Calculated properties

The band of the bend of OH bonded to Si (mixed with the Si-O stretch of OH bonded to Si; the 2nd highest in wavenumber of 3 such; one mode per cell) at the reacting site before the step O-H* + (O)2Hf(NEtMe)2* → (O)3Hf(NEtMe)* + HNEtMe (earlier: Hf(NEtMe)4 binds at O-H and loses NEtMe as HNEtMe, then the grafted group loses NEtMe as HNEtMe to another O-H) on amorphous SiO2 with a surface OH density of 4.1 nm⁻² (1.5 nm² cell) was studied in DFT (PBEsol) (remark: not checked against measurements; one small patch, and a learned potential made the glass; rough, from few k-points), where its infrared intensity (per cell, summed over both in-plane directions) equals 35 km/mol.

A barium dopant on a hafnium site next to a carbon dopant on an oxygen site (BaHf–CO) in monoclinic hafnium oxide (P2_1/c, #14) (charge +1, spin 1/2, on the O site with 3 Hf at a mean 2.08 Å, about C1 symmetry) was studied in HSE06 hybrid DFT (remark: this charge is never the stable one), where its net spin on all the Ba atoms equals 0.01 electrons, its net spin on all the C atoms equals 0.63 electrons, its net spin on all the Hf atoms equals 0.09 electrons and its net spin on all the O atoms equals 0.28 electrons.